DFT results

According to transition-state theory on r2SCAN+rVV10, the etch step (*O)SiF3 + H2O(g) → *OH + SiF3(OH)(g) (H2O breaking the last Si-O back bond; once the site has reacted with 2 HF) on α-cristobalite SiO2(101) with 4.9 × 10¹⁴ NH2 cm⁻² (periodic slab with a lateral area of 1.63 nm²) (remark: this method missed its lab check on barriers; the surface is metastable, as it has a lower form) has a common logarithm of the rate in s⁻¹ per empty site for crossing the barrier from the gas at 1 Torr and 25 °C of -8.6, a common logarithm of the rate in s⁻¹ per empty site for crossing the barrier from the gas at 1 Torr and 250 °C of -4.4, a common logarithm of the rate in s⁻¹ per empty site for crossing the barrier from the gas at 1 Torr and 600 °C of -2.1, a log10 of the rate constant in s⁻¹ for reaction from the adsorbed state at 25 °C of -6.1, a log10 of the rate constant in s⁻¹ for reaction from the adsorbed state at 250 °C of 2.1 and a log10 of the rate constant in s⁻¹ for reaction from the adsorbed state at 600 °C of 6.4.

At the transition-state theory on r2SCAN+rVV10 level, the reaction MeOH → OMe* + H* (dissociative adsorption) on bare Ge(100), with buckled dimers (p(2×2)) (1.28 nm² cell) (remark: this method missed its lab check on barriers) shows a lg(r/s⁻¹) per free surface site, gas → TS, 1 Torr, 100 °C of 2.8, a lg(r/s⁻¹) per free surface site, gas → TS, 1 Torr, 200 °C of 2.4, a lg(r/s⁻¹) per free surface site, gas → TS, 1 Torr, 300 °C of 2.1, a lg(r/s⁻¹) per free surface site, gas → TS, 1 Torr, 400 °C of 2.0, a log10 of the rate constant in s⁻¹ from the adsorbed state at 100 °C of 3.4 and a log10 of the rate constant in s⁻¹ from the adsorbed state at 200 °C of 5.3.

At the transition-state theory on HSE06-D3(BJ)//r2SCAN+rVV10 with a ωB97M-V cluster correction level, the reaction P(SiH3)3(g) → P(SiH3)2* + SiH3* (dissociative adsorption) at the two atoms of one dimer (bare Si and bare Si) on otherwise saturated Cl/Si(001)-(2×1) surface (periodic cell with a 2.36 nm² cross section) (remark: r2SCAN+rVV10 missed its lab check on barriers) shows a log_10 r for barrier crossing from the gas phase (r in s⁻¹ per unoccupied site, p = 1 Torr, T = 600 °C) of 4.0, a log_10 r for barrier crossing from the gas phase (r in s⁻¹ per unoccupied site, p = 1 Torr, T = 800 °C) of 3.1, a log_10 r for barrier crossing from the gas phase (r in s⁻¹ per unoccupied site, p = 1 Torr, T = 1000 °C) of 2.5, a log10 of the rate constant (s⁻¹) for reaction from the adsorbed state at 400 °C of 9.0, a log10 of the rate constant (s⁻¹) for reaction from the adsorbed state at 600 °C of 9.8 and a log10 of the rate constant (s⁻¹) for reaction from the adsorbed state at 800 °C of 10.3.

According to transition-state theory on r2SCAN+rVV10, the etch step (*N)2(*NH)SiF + COF2(g) → (*N)2SiF2 + *NH(COF) (COF2 breaking the Si-N back bond (to *NH)) on β-Si3N4(0001) (F: 6.0 nm⁻², NH: 6.0 nm⁻²) (periodic slab with a lateral area of 1.50 nm²) (remark: this method missed its lab check on barriers) has a common logarithm of the rate in s⁻¹ per empty site for crossing the barrier from the gas at 1 Torr and 25 °C of -37.2, a common logarithm of the rate in s⁻¹ per empty site for crossing the barrier from the gas at 1 Torr and 250 °C of -21.3, a common logarithm of the rate in s⁻¹ per empty site for crossing the barrier from the gas at 1 Torr and 600 °C of -12.7, a log10 of the rate constant in s⁻¹ for reaction from the adsorbed state at 25 °C of -32.2, a log10 of the rate constant in s⁻¹ for reaction from the adsorbed state at 250 °C of -14.0 and a log10 of the rate constant in s⁻¹ for reaction from the adsorbed state at 600 °C of -4.4.